Calculated properties

Q: What does r2SCAN+rVV10 give for Ba2MgBiSb [Cmc21]?
A: The 1D u_rms(Ba) at 298 K is 0.126 Å, the 1D u_rms(Mg) at 298 K is 0.125 Å, the 1D u_rms(Bi) at 298 K is 0.123 Å and the 1D u_rms(Sb) at 298 K is 0.107 Å.

Q: What does r2SCAN+rVV10 give for Cs2Sn3Sb2S10 [P2_1/c, no. 14]?
A: The 1D u_rms(Cs) at 298 K is 0.166 Å, the 1D u_rms(Sn) at 298 K is 0.125 Å, the 1D u_rms(Sb) at 298 K is 0.133 Å and the 1D u_rms(S) at 298 K is 0.137 Å.